Formula; System; Functional; Remark; Result
methylated amorphous SiO2 (a model of SiOCH), with 2.8 Si-CH3 and 1.4 OH per nm²; reaction O-H* + Ru(cymene)(chd) → O-Ru(cymene)(chd·H)* (Ru(cymene)(chd) = (1,3-cyclohexadiene)(p-cymene)ruthenium), 1.45 nm² cell, gas at 10 Pa; transition-state theory on optB88-vdW//r2SCAN+rVV10; "r2SCAN+rVV10 missed its lab check on sticking probabilities; a lower path may exist; one patch of a glass that a learned potential made; the product can fall back, so it assumes a further step that takes 1 s; the slab may have a lower form"; "log10(r_net / s⁻¹) per site at 150 °C, competing reactions neglected -6.5; log10(r_net / s⁻¹) per site at 250 °C, competing reactions neglected -8.4; log10(r_net / s⁻¹) per site at 350 °C, competing reactions neglected -9.7; log10(r_net / s⁻¹) per site at 450 °C, competing reactions neglected -10.6"
a-Al2O3 with a surface OH coverage of 7.2 per nm²; "reaction Mo(CO)6 → Mo(CO)5* + CO at a full inhibitor layer of HCOOH (bound by HCOOH + OH* → CHO2* + H2O; 4.5 per nm²), 10 Pa gas pressure, 1.11 nm² cell"; transition-state theory on HSE06-D3(BJ)//r2SCAN+rVV10; "not checked against measurements; from a constrained structure, not a true saddle; one patch of a glass that a learned potential made; the slab has a lower form; with estimated vibrations"; "log10(r_net / s⁻¹) per site at 150 °C, competing reactions neglected -21.6; log10(r_net / s⁻¹) per site at 250 °C, competing reactions neglected -17.4; log10(r_net / s⁻¹) per site at 350 °C, competing reactions neglected -14.6"
amorphous Si3N4 film surface with NH2 and NH site densities of 4.3 and 4.3 nm⁻², respectively; "reaction [C5HF6O2]* + HfCl4 → Cl* + [C5HF6O2]HfCl3 at a full inhibitor layer of hexafluoroacetylacetone (enol) (bound by Hhfac + NH2* → C5HO2F6* + NH3; 1.7 per nm²), 10 Pa gas pressure, 1.16 nm² cell"; transition-state theory on optB88-vdW//r2SCAN+rVV10; "not checked against measurements; its edge-sharing tetrahedra may be unusually reactive; one patch of a glass that a learned potential made; the slab has a lower form; with estimated vibrations"; "log10(r_net / s⁻¹) per site at 150 °C, competing reactions neglected -10.4; log10(r_net / s⁻¹) per site at 250 °C, competing reactions neglected -8.6; log10(r_net / s⁻¹) per site at 350 °C, competing reactions neglected -7.3"
bare (110) face of tungsten; "reaction [C6H13S]* + MoCl5 → Cl* + [C6H13S]MoCl4 at a full inhibitor layer of hexanethiol (bound by HexSH → C6H13S* + ½ H2; 6.1 per nm²), less one molecule per cell,, 10 Pa gas pressure, 1.48 nm² cell"; transition-state theory on rev-vdW-DF2//r2SCAN+rVV10; "not checked against measurements; each molecule is taken to wait as the bound ion; from a constrained structure, not a true saddle; the adsorbed precursor is ionized, so this holds only at about one per cell; the reference layer relaxed to a lower form; the top may be a constrained point on the way into the layer; with estimated vibrations"; "log10(r_net / s⁻¹) per site at 250 °C, competing reactions neglected -22.0; log10(r_net / s⁻¹) per site at 400 °C, competing reactions neglected -12.5; log10(r_net / s⁻¹) per site at 550 °C, competing reactions neglected -6.4"
bare Ru(0001); "reaction Ru(dmbd)(CO)3 → Ru(dmbd)(CO)2* + CO* (Ru(dmbd)(CO)3 = tricarbonyl(2,3-dimethylbutadiene)ruthenium) at a full inhibitor layer of bis(dimethylamino)dimethylsilane (bound by SiMe2(NMe2)2 → SiC6H17N2* + ½ H2; 1.9 per nm²), less one molecule per cell,, 1.57 nm² cell, gas at 10 Pa"; transition-state theory on rev-vdW-DF2//r2SCAN+rVV10; "not checked against measurements; the product can fall back, so it assumes a further step that takes 1 s; with estimated vibrations"; "log10(r_net / s⁻¹) per site at 150 °C, competing reactions neglected 0.6; log10(r_net / s⁻¹) per site at 250 °C, competing reactions neglected 0.4; log10(r_net / s⁻¹) per site at 350 °C, competing reactions neglected 0.4"